Computed values

Within HSE06 hybrid DFT, CdBeZn2S4 (P3m1, no. 156) (same cell size and shape as MgBeZn2S4) is found to have a nearest-neighbor distance averaged over all atoms of 2.255 Å and a mean bond length between the Cd site and its 4 nearest neighbours of 2.462 Å.

Within r2SCAN+rVV10, TlSrFCl2 (P21/m, no. 11) (same cell size and shape as TlCdFCl2) is found to have a nearest-neighbor distance averaged over all atoms of 2.525 Å and a mean first-shell distance at the Sr site of 2.231 Å.

Ag2CdGeS2Se2 (Fmm2, no. 42) (same cell size and shape as Ag2CdSnS2Se2) was studied in r2SCAN meta-GGA, where its nearest-neighbor distance averaged over all atoms equals 2.433 Å and its mean bond length between the Ge site and its 4 nearest neighbours equals 2.340 Å.

ordered In0.8Al0.2N (Imm2, no. 44) (uniaxially strained by +2.4% along [010], zero transverse strain) was studied in r2SCAN meta-GGA, where its nearest-neighbor distance averaged over all atoms equals 2.069 Å, its minimum first-shell distance around Al equals 1.914 Å and its longest Al bond length in the first coordination shell equals 1.985 Å.

GaB2N2As (P3m1, no. 156) (same cell size and shape as GaB2N2P) was studied in r2SCAN+rVV10, where its nearest-neighbor distance averaged over all atoms equals 1.863 Å and its mean first-shell distance at the As site equals 2.559 Å.

TaW2Ga (P4/mmm, no. 123) (same cell size and shape as TaV2Ga) was studied in r2SCAN meta-GGA, where its nearest-neighbor distance averaged over all atoms equals 2.658 Å and its mean bond length between the W site and its 14 nearest neighbours equals 2.860 Å.

Within r2SCAN meta-GGA, nickel monoboride (Cmcm, no. 63) (uniaxially strained by -4.5% along [010], zero transverse strain) is found to have a nearest-neighbor distance averaged over all atoms of 1.875 Å, a minimum first-shell distance around B of 1.759 Å and a longest B bond length in the first coordination shell of 1.759 Å.

Within r2SCAN meta-GGA, CrPt3 (Pm-3m, no. 221) (same cell size and shape as CrAu3) is found to have a nearest-neighbor distance averaged over all atoms of 2.891 Å and a mean bond length between the Pt site and its 12 nearest neighbours of 2.891 Å.

Within r2SCAN meta-GGA, CaAu2P4 (I4/mmm) (on the lattice of CaNi2P4) is found to have a nearest-neighbor distance averaged over all atoms of 2.240 Å and a mean bond length between the Au site and its 4 nearest neighbours of 2.282 Å.

CoPt2Al4 (R-3m, no. 166) (+2.4% biaxial strain parallel to (0001), zero out-of-plane strain) was studied in r2SCAN meta-GGA, where its nearest-neighbor distance averaged over all atoms equals 2.557 Å, its minimum first-shell distance around Co equals 2.570 Å and its longest Co bond length in the first coordination shell equals 2.963 Å.

Within r2SCAN meta-GGA, FeB-type hafnium monosilicide (+1.5% biaxial strain parallel to (100), zero out-of-plane strain) is found to have a nearest-neighbor distance averaged over all atoms of 2.606 Å, a minimum first-shell distance around Si of 2.489 Å and a longest Si bond length in the first coordination shell of 2.895 Å.

Mo2ReSSe5 (Cm, no. 8) (-2.4% biaxial strain parallel to (001), zero out-of-plane strain) was studied in r2SCAN+D3(BJ), where its nearest-neighbor distance averaged over all atoms equals 2.445 Å, its minimum first-shell distance around S equals 2.354 Å and its longest S bond length in the first coordination shell equals 2.379 Å.